Simulation summary

Calculations on InPdGd in P-62m, hexagonal with DFT-r2SCAN yield a volume of 22.2 Å³ per atom.